First-principles data

With PBE+U, we obtain for monoclinic Li2MnO3 (ε_[010] = +0.8%, uniaxial) (remark: doubtful) an effective mass of electrons of 2.84 m_0.